Within DFT-r2SCAN, Fe2NiAl [P4/mmm] is found to have an imaginary part of the interband dielectric function at 3 eV of 12 and an imaginary part of the interband dielectric function at 5 eV of 6.6.